a tetragonal ZrO2(001)/cubic RbAu(100) junction was studied in r2SCAN+rVV10, where its ideal work of separation equals 0.68 J/m², its shortest interatomic distance across the interface equals 2.77 Å and its interface dipole barrier equals 1.04 eV.

a rhombohedral PtTe(0001)/trigonal ZrS2(0001) junction was studied in r2SCAN+rVV10 (remark: this method failed a lab check: work of separation), where its ideal work of separation equals 0.33 J/m².